DFT results

Sr₄Mn₃O₈Cl₂ in I4/mmm, #139 by r2SCAN+U shifted to the HSE06 gap => refractive index at long wavelengths 2.20, electronic permittivity 4.82, refractive index at 589 nm 2.44, birefringence at long wavelengths 0.047, birefringence at 589 nm 0.215, onset of direct absorption at 1 per μm 2.26 eV
Mn₂Br₃F in C2/m, #12 by r2SCAN+U+rVV10 shifted to the HSE06 gap => refractive index at long wavelengths 1.80, electronic permittivity 3.25, refractive index at 589 nm 1.84, birefringence at long wavelengths 0.019, birefringence at 589 nm 0.021, Abbe number 32